Computed values

FeInCr2O8 (C2/m) | r²SCAN+U | μ_Fe 3.84 Bohr magnetons | μ_Cr -0.70 Bohr magnetons
C$_{15}$H$_{19}$NO (P$\bar{1}$, triclinic) | r²SCAN+rVV10 shifted to the HSE06 gap | theoretical onset energy in excess of the band gap E$_g$ 0.19 eV | optical absorption edge at 10 μm⁻¹ (direct transitions only) 3.55 eV | direct optical absorption coefficient α at λ = 589 nm 0.00 per μm | theoretical maximum power conversion efficiency of a 0.5 μm thick solar cell from direct absorption 0.9 %
Sr$_3$BO$_5$ (I4/mcm, tetragonal) | r2SCAN | enthalpy of formation -2.8 eV atom⁻¹
V$_5$Ru$_6$Ir intermetallic (Immm, orthorhombic) | r2SCAN | Re(ε) at 633 nm 10 | imaginary part of the dielectric function at 633 nm 50
cesium rubidium gallium hydride (CsRbGa$_2$H$_8$) (R$\bar{3}$m, rhombohedral) | r2SCAN | energy spacing of the two uppermost valence bands 0.00 eV
magnesium hafnium niobium nitride (Mg$_2$HfNbN$_4$) (P2/m, monoclinic) | r2SCAN | wavelength of the reflectance dip 690 nm | R$_{min}$ at the reflectivity dip 8 %
strontium telluride (Sr$_6$Te$_5$) (C2/m, monoclinic) | r²SCAN+rVV10 | number of electrons outside the atoms per formula unit 0.84
barium palladium indium boride (Ba$_2$Pd$_6$InB) (R$\bar{3}$m, rhombohedral) | r2SCAN | volume-normalised absorption cross-section of a small spherical particle in water over 400–700 nm 21 μm²/μm³ | volume-normalised absorption cross-section of a small spherical particle in water over 700–1350 nm 7.5 μm²/μm³